Computed values

## NaSr2Pb2B3N6 [#69]
DFT (r2SCAN) results
mean distance from Pb to its 6 nearest neighbours: 2.759 Å

## Pb5HgSe6 [#12]
DFT (r2SCAN) results
mean distance from Pb to its 6 nearest neighbours: 3.079 Å

## Mg2Pb3GeSn2Se8 [C2/m]
DFT (r2SCAN) results
mean distance from Pb to its 6 nearest neighbours: 3.001 Å
mean distance from Ge to its 6 nearest neighbours: 2.863 Å

## Li2SnPb3Cl10 [P1]
DFT (PBEsol) results
mean distance from Pb to its 6 nearest neighbours: 2.870 Å